Crystal; Case; Theory; Remark; Isotropic hyperfine interaction constant of the ¹⁷O nucleus [MHz]; ¹⁷O hyperfine principal value (smallest in magnitude) [MHz]; ¹⁷O hyperfine principal value (intermediate in magnitude) [MHz]; ¹⁷O hyperfine principal value (largest in magnitude) [MHz]
low-density non-crystalline InGaZnO4 (mass density 5.24 g/cm³); "O atom (neighbours In at 2.05 Å (which has 3 O), In at 2.05 Å (5 O), In at 2.14 Å (5 O); 2.2 Å from the defect) at an O vacancy (charge +1; the missing O was bonded to 3 In and 1 Zn; nearest metals In at 1.6 Å, In at 2.0 Å, In at 2.8 Å, Zn at 2.8 Å and Zn at 3.3 Å)"; r²SCAN; "not checked against measurements; a learned potential made the glass; this form is never the stable one in HSE06"; -29.0; -17.3; -17.4; -52.2